Compound  System  Functional  Remark  Result
clean Mo(110) surface  reaction Mo(CO)6 → Mo(CO)5* + CO* at a full inhibitor layer of butanethiol (bound by BuSH → C4H9S* + ½ H2; 5.9 per nm²), less one molecule per cell,, simulation cell cross-section 1.54 nm²  rev-vdW-DF2//r²SCAN+rVV10  not checked against measurements; the inhibitors move aside, over an unknown barrier; the top may be a constrained point on the way into the layer; the top of the way in, as none of the reaction's own was located  ΔE‡ relative to the separated reactants 1.40 eV; ΔETS = ETS(with inhibitor) − ETS(without inhibitor), best site on each surface 6.03 eV
clean W(110) surface  reaction HfCp2Cl2 → Hf(C5H5)2Cl* + Cl* (HfCp2Cl2 = dichlorobis(cyclopentadienyl)hafnium) at a full inhibitor layer of butanethiol (bound by BuSH → C4H9S* + ½ H2; 6.1 per nm²), less one molecule per cell,, simulation cell cross-section 1.48 nm²  optB88-vdW//r²SCAN+rVV10  not checked against measurements; from a constrained structure, not a true saddle; its electronic state is in doubt; the reference layer relaxed to a lower form  ΔE‡ relative to the separated reactants 0.79 eV; activation barrier relative to the adsorbed state 1.63 eV
a-HfO2 with a surface OH coverage of 6.7 per nm²  reaction O-H* + ZrCp(NMe2)3 → O-Zr(C5H5)(NMe2)2* + HNMe2 (ZrCp(NMe2)3 = (cyclopentadienyl)tris(dimethylamido)zirconium) at a full inhibitor layer of butanethiol (bound by BuSH + OH* → C4H9S* + H2O; 3.3 per nm²), simulation cell cross-section 1.19 nm²  ωB97M-V//r²SCAN+rVV10  not checked against measurements; a surface atom is drawn up, over an unknown barrier; from a constrained structure, not a true saddle; one patch of a glass that a learned potential made  ΔE‡ relative to the separated reactants 0.78 eV; activation barrier relative to the adsorbed state 1.78 eV
clean Cu(111) surface  reaction [C6H6N]* + SiH3(NSi2H6) → NSi2H6* + [C6H6N]SiH3 at a full inhibitor layer of aniline (bound by aniline → C6H6N* + ½ H2; 5.4 per nm²), simulation cell cross-section 1.48 nm²  r²SCAN+rVV10  not checked against measurements; a surface atom is drawn up, over an unknown barrier; an inhibitor lifts off the surface, over an unknown barrier; from a constrained structure, not a true saddle  ΔE‡ relative to the separated reactants 2.43 eV; activation barrier relative to the adsorbed state 2.75 eV
bare Ru(0001)  reaction Mn(EtCp)2 → Mn(EtCp)* + EtCp* (Mn(EtCp)2 = bis(ethylcyclopentadienyl)manganese), 1.01 nm² cell  r²SCAN+rVV10  this method missed its lab check on barriers; from a constrained structure, not a true saddle; the gas's spin state is unsure  ΔE‡ relative to the separated reactants -3.86 eV
hydroxylated (0001) surface of hexagonal La2O3 with 10.0 OH groups per nm²  reaction [C6H6N]* + HfCl4 → Cl* + [C6H6N]HfCl3 at a full inhibitor layer of aniline (bound by aniline + OH* → C6H6N* + H2O; 3.3 per nm²), less one molecule per cell,, simulation cell cross-section 1.20 nm²  HSE06-D3(BJ)//r²SCAN+rVV10  not checked against measurements; from a constrained structure, not a true saddle; the constraint may raise the top; the products lie above the transition state; the slab has a lower form; the surface has many forms, and lower ones may exist  ΔE‡ relative to the separated reactants -1.45 eV
a-Al2O3 with a surface OH coverage of 7.2 per nm²  reaction [C6H5FN]* + MoCl5 → Cl* + [C6H5FN]MoCl4 at a full inhibitor layer of FC6H4NH2 (bound by FC6H4NH2 + OH* → C6H5NF* + H2O; 3.6 per nm²), simulation cell cross-section 1.11 nm²  r²SCAN+rVV10  not checked against measurements; from a constrained structure, not a true saddle; one patch of a glass that a learned potential made; the constraint may raise the top; the slab has a lower form  ΔE‡ relative to the separated reactants 0.44 eV
Si(100)-(2×1), with one H on each dimer atom, carrying the product of Si-H* + MoO2Cl2 → Si-MoO2Cl* + HCl (with one of its O inserted into a bond of the surface)  reaction MoOCl(μ-O)* + H2 → MoHCl(OH)(μ-O)*, simulation cell cross-section 1.18 nm²  HSE06-D3(BJ)//r²SCAN+rVV10  not checked against measurements; a barrierless path may exist; a spin crossing wasn't calculated; a structure isn't fully relaxed; its electronic state is in doubt; the path was followed in a higher electronic state; the precursor's own reaction is doubtful  ΔE‡ relative to the separated reactants 0.82 eV
bare TiN(100)  reaction SiH3(NSi2H6) → SiH3* + NSi2H6* at a full inhibitor layer of butanethiol (bound by BuSH → C4H9S* + ½ H2; 5.6 per nm²), 1.78 nm² cell  optB88-vdW//r²SCAN+rVV10  not checked against measurements; from a constrained structure, not a true saddle; the inhibitors move aside, over an unknown barrier; the reference layer relaxed to a lower form  ΔE‡ relative to the separated reactants 4.54 eV; activation barrier relative to the adsorbed state 5.00 eV; ΔETS = ETS(with inhibitor) − ETS(without inhibitor), best site on each surface 6.13 eV
bare Pnma-NiSi(010) (b < a, c)  reaction Ru(tmm)(CO)3 → Ru(tmm)(CO)2* + CO* (Ru(tmm)(CO)3 = tricarbonyl(trimethylenemethane)ruthenium) at a full inhibitor layer of butanethiol (bound by BuSH → C4H9S* + H*; 4.4 per nm²), less one molecule per cell,, simulation cell cross-section 1.13 nm²  optB88-vdW//r²SCAN+rVV10  not checked against measurements; the reference layer relaxed to a lower form; the slab has a lower form  ΔE‡ relative to the separated reactants 1.87 eV; activation barrier relative to the adsorbed state 2.25 eV; ΔETS = ETS(with inhibitor) − ETS(without inhibitor), best site on each surface 3.01 eV; ΔE, separated reactants → adsorbed products 0.54 eV
bare c-TaN(100) (distorted)  reaction HfCl4 → HfCl3* + Cl* at a full inhibitor layer of acetic acid (bound by AcOH → C2H3O2* + ½ H2; 5.2 per nm²), simulation cell cross-section 1.54 nm²  optB88-vdW//r²SCAN+rVV10  not checked against measurements; the ideal slab's distortion is peculiar to this cell  ΔE‡ relative to the separated reactants 1.32 eV; ΔE, separated reactants → adsorbed products 1.22 eV
methylated amorphous SiO2 with 2.8 Si-CH3/nm² and 1.4 OH/nm² (model of SiOCH)  reaction Ru(tmm)(CO)3 → Ru(tmm)(CO)2* + CO (Ru(tmm)(CO)3 = tricarbonyl(trimethylenemethane)ruthenium) at a full inhibitor layer of (3-aminopropyl)triethoxysilane (bound by APTES + H* → SiC7H18NO2* + C2H6O; 0.7 per nm²), simulation cell cross-section 1.45 nm²  rev-vdW-DF2//r²SCAN+rVV10  not checked against measurements; one patch of a glass that a learned potential made; the slab may have a lower form  ΔE‡ relative to the separated reactants 1.35 eV; activation barrier relative to the adsorbed state 1.96 eV; ΔETS = ETS(with inhibitor) − ETS(without inhibitor), best site on each surface 0.14 eV; ΔE, separated reactants → adsorbed products 1.32 eV; ΔE, separated reactants → separated products 1.48 eV
a-Si3N4 slab terminated by NH2 (4.3 nm⁻²) and NH (4.3 nm⁻²)  reaction [C2H4S2]H* + Ru(EtCp)2 → [C2H4S2]Ru(EtCp)* + EtCpH (Ru(EtCp)2 = bis(ethylcyclopentadienyl)ruthenium) at a full inhibitor layer of 1,2-ethanedithiol (bound by ethanedithiol + NH2* → C2H5S2* + NH3; 3.4 per nm²), less one molecule per cell,, simulation cell cross-section 1.16 nm²  r²SCAN+rVV10  not checked against measurements; a lower path may exist; its edge-sharing tetrahedra may be unusually reactive; one patch of a glass that a learned potential made; the reference layer relaxed to a lower form; the slab has a lower form  ΔE‡ relative to the separated reactants 0.86 eV; activation barrier relative to the adsorbed state 1.69 eV
amorphous MoO3 with 4.1 OH per nm² (a model of molybdenum's native oxide), carrying the product of Ru(PhEt)(Et-chd) → Ru(PhEt)* + Et-chd  reaction Ru(PhEt)* + H2 → RuH(PhEt·H)*, simulation cell cross-section 1.46 nm²  HSE06-D3(BJ)//r²SCAN+rVV10  not checked against measurements; a lower path may exist; an approximate top, which may be no true saddle; one patch of a glass that a learned potential made; the precursor's own reaction is doubtful  ΔE‡ relative to the separated reactants 0.72 eV
Si0.5Ge0.5(100) surface in which each Si–Ge dimer has OH on Si and H on Ge, with the OH alternating between the two sides of the row  reaction O-H* + Hf(NMe2)4 → O-Hf(NMe2)3* + HNMe2 (Hf(NMe2)4 = tetrakis(dimethylamido)hafnium) at a full inhibitor layer of (dimethylamino)trimethylsilane (bound by SiMe3(NMe2) + H* → SiC3H9* + C2H7N; 3.3 per nm²), less one molecule per cell,, simulation cell cross-section 1.22 nm²  r²SCAN+rVV10  not checked against measurements; from a constrained structure, not a true saddle; one random arrangement of the alloy  ΔE‡ relative to the separated reactants -0.64 eV; activation barrier relative to the adsorbed state 0.15 eV
hydroxylated wurtzite ZnO(0001), with 5.6 bridging OH per nm²  reaction Ru(tmm)(CO)3 → RuC7H6O3* (in which the surface's O-H bond parts; Ru(tmm)(CO)3 = tricarbonyl(trimethylenemethane)ruthenium) at a full inhibitor layer of (dimethylamino)trimethylsilane (bound by SiMe3(NMe2) + H* → SiC3H9* + C2H7N; 2.8 per nm²), less one molecule per cell,, 1.44 nm² cell  optB88-vdW//r²SCAN+rVV10  not checked against measurements; the polar slab has an unscreened field  ΔE‡ relative to the separated reactants -0.14 eV; activation barrier relative to the adsorbed state 0.86 eV
wurtzite CoO(0001) with 5.7 bridging OH per nm² (a model of native cobalt oxide)  reaction O-H* + MoO2Cl2 → O-MoO2Cl* + HCl at a full inhibitor layer of butylphosphonic acid (bound by BuPO3H2 → PC4H10O3* + H*; 2.8 per nm²), simulation cell cross-section 1.40 nm²  rev-vdW-DF2//r²SCAN+rVV10  not checked against measurements; an unconfirmed saddle; its electronic state is in doubt; this method nearly closes the oxide's gap  ΔE‡ relative to the separated reactants -0.18 eV; activation barrier relative to the adsorbed state 0.72 eV; ΔETS = ETS(with inhibitor) − ETS(without inhibitor), best site on each surface 1.09 eV